DFT results

According to r2SCAN+rVV10, triclinic AuSbF₂ [P1] has a volume of 17.7 Å³/atom.

At the r2SCAN+rVV10 level, rhombohedral Rb₃TlAt₄ [R3̄m] shows a formation energy from the elements of -1.27 eV atom⁻¹.